Crystal, System, Functional, Remark, Result
HfO2 in space group Pca2₁ (No. 29), "(001) film with εxx = εyy = -1% in the film plane, monodomain, index 1 for the long axis, index 3 for the polarization direction relative to fluorite", r²SCAN+rVV10, not checked against measurements, piezoelectric constant e33 -1.11 C/m²; piezoelectric constant e31 -1.19 C/m²; piezoelectric constant e32 -1.43 C/m²; piezoelectric constant e15 -0.12 C/m²; piezoelectric constant e24 0.71 C/m²
wurtzite AlN with 16.7% Sc on the cation sublattice, "(0001) film, +2% epitaxial strain, one Al40Sc8N48 SQS supercell, single-domain state", r2SCAN, not checked against measurements, "piezoelectric constant e33 2.48 C/m²; piezoelectric constant e31 -0.57 C/m²; piezoelectric constant e15 -0.14 C/m²; piezoelectric constant e31,f of a clamped film -1.83 C/m²"
cation-codoped polar orthorhombic ZrO2 containing In (6.25% of cation sites) and Nb (6.25% of cation sites), "σ = 0, Zr28In2Nb2O64 SQS (one configuration), monodomain, direction 1 = longest axis, direction 3 = +P defined from the fluorite structure", r2SCAN, not checked against measurements, piezoelectric constant e33 -1.59 C/m²; piezoelectric constant e31 -2.47 C/m²; piezoelectric constant e32 -1.98 C/m²; piezoelectric constant e15 -0.36 C/m²; piezoelectric constant e24 0.75 C/m²
"polar orthorhombic (Pca21) HfO2 with Ce on 6.25% of the cation sites, with the dopants filling adjacent cation planes in turn, normal to the polar phase's c axis", "stress-free, Hf30Ce2O64 cell, single domain, axis 1 the long one and 3 along the polarization as counted from fluorite", LDA, not checked against measurements, piezoelectric constant e33 -1.62 C/m²; piezoelectric constant e31 -1.25 C/m²; piezoelectric constant e32 -1.43 C/m²; piezoelectric constant e15 -0.12 C/m²; piezoelectric constant e24 0.71 C/m²
"vacancy-compensated Sr-doped Pca2₁ Hf0.5Zr0.5O2, Sr on 3.12% of cation sites and vacancies on 1.56% of O sites", "(001) thin film under -1% epitaxial strain, equal biaxial, one Zr16Hf15SrO63 SQS supercell, single-domain, Cartesian 1 along the longest lattice vector of the polar cell, 3 along +P with fluorite as the zero of polarization", LDA, not checked against measurements, piezoelectric constant e33 -1.38 C/m²; piezoelectric constant e31 -0.74 C/m²; piezoelectric constant e32 -1.66 C/m²; piezoelectric constant e15 -0.05 C/m²; piezoelectric constant e24 0.74 C/m²
cation-deficient wurtzite AlN with 2.08% of cation sites vacant to compensate Si on 6.25% of cation sites, "(0001) film, -3% epitaxial strain, one Al44Si3N48 SQS supercell, single-domain state", LDA, not checked against measurements, "piezoelectric constant e33 1.15 C/m²; piezoelectric constant e31 -0.81 C/m²; piezoelectric constant e15 -0.59 C/m²; piezoelectric constant e31,f of a clamped film -1.10 C/m²"
wurtzite ZnO with 16.7% Mg on the cation sublattice, "(0001) film, -1% epitaxial strain, one Zn40Mg8O48 SQS supercell, single-domain state", PBEsol, not checked against measurements, "piezoelectric constant e33 1.17 C/m²; piezoelectric constant e31 -0.70 C/m²; piezoelectric constant e15 -0.53 C/m²; piezoelectric constant e31,f of a clamped film -1.28 C/m²"
wurtzite GaN with 25% Sc on the cation sublattice, "(0001) film, +3% epitaxial strain, one Ga36Sc12N48 SQS supercell, single-domain state", r2SCAN, not checked against measurements, "piezoelectric constant e33 2.26 C/m²; piezoelectric constant e31 -0.28 C/m²; piezoelectric constant e15 -0.09 C/m²; piezoelectric constant e31,f of a clamped film -1.40 C/m²"
wurtzite-type GaN with lithium substituted on 12.5% and tantalum on 12.5% of the cation sites, "fully relaxed, single Ga36Li6Ta6N48 SQS, single domain", HSE06, not checked against measurements; functionals disagree widely, piezoelectric constant e33 -0.37 C/m²
"vacancy-compensated Fe-doped Pca2₁ HfO2, Fe on 18.8% of cation sites and vacancies on 4.69% of O sites", "σ = 0, Hf26Fe6O61 SQS (one configuration), monodomain, direction 1 = longest axis, direction 3 = +P defined from the fluorite structure", HSE06, not checked against measurements, piezoelectric constant e33 -1.33 C/m²; piezoelectric constant e31 -1.83 C/m²; piezoelectric constant e32 -1.31 C/m²; piezoelectric constant e15 -0.20 C/m²; piezoelectric constant e24 0.47 C/m²
wurtzite AlN with Mg on 16.7% of the cation sites and Ti on 16.7% of the cation sites, "(0001) film at -1% biaxial strain, one quasi-random Al32Mg8Ti8N48 cell, single domain", LDA, not checked against measurements, "piezoelectric constant e33 1.78 C/m²; piezoelectric constant e31 -0.70 C/m²; piezoelectric constant e15 -0.34 C/m²; piezoelectric constant e31,f of a clamped film -1.54 C/m²"
"vacancy-compensated Ca-doped Pca2₁ Hf0.5Zr0.5O2, Ca on 6.25% of cation sites and vacancies on 3.12% of O sites", "(111) thin film under -2% epitaxial strain, equal biaxial, one Hf15Zr15Ca2O62 SQS supercell, single-domain, Cartesian 1 along the longest lattice vector of the polar cell, 3 along +P with fluorite as the zero of polarization", r²SCAN+rVV10, not checked against measurements, piezoelectric constant e33 -1.81 C/m²; piezoelectric constant e31 -0.60 C/m²; piezoelectric constant e32 -1.91 C/m²; piezoelectric constant e15 -0.13 C/m²; piezoelectric constant e24 0.62 C/m²